First-principles data

crystal & space group & system & functional & remark & distance between the Zr-N neighbours that the load stretches most (at 14% shear strain) [Å] & distance between the Zr-N neighbours that the load stretches most (at 17.5% shear strain) [Å] & distance between the Zr-N neighbours that the load stretches most (at 21% shear strain) [Å] & distance between the Zr-N neighbours that the load stretches most (at 24.5% shear strain) [Å] \\
\hline
ZrN & Fm-3m, No. 225 & [1-10] shear on (110) at fixed hydrostatic p = 8 GPa, other σ_ij relaxed, σ and ε taken with respect to the unsheared state at p & r²SCAN & past the first instability in r2SCAN & 2.470 & 2.532 & 2.596 & 2.661 \\